First-principles data

With r²SCAN, we obtain for intermetallic Sc$_{2}$Mg$_{3}$AgAu$_{2}$ [P$\bar{4}$m2, no. 115] a lightness in the CIE L*a*b* color space of 74, a CIE a* of 1, a yellowness (b*) of 7 and a CIELAB chroma C* of 7.